Crystal  System  Method  Remark  Net Bader charge on the adsorbate [e]  Vacuum level shift on adsorption [eV]
SiMe4 adsorbed on amorphous HfO2 with 6.7 OH per nm²  coverage 0.84 per nm², intact  r2SCAN+rVV10  one small patch, and a learned potential made the glass  0.01  -0.03